First-principles data

Crystal; System; Theory; Remark; ΔE_rxn per molecule (vs uncoated surface + gas, negative if favourable) [eV]
bare tetragonal SrTiO3(001), SrO-ended; ordered monolayer of the sulfonic acid C8H18O3S (R-SO3H → RSO3* + H*, R = octyl, H* on a surface anion), 3.3 molecules per nm², 1 per cell; BEEF-vdW on rev-vdW-DF2 geometries; not checked against measurements; -3.27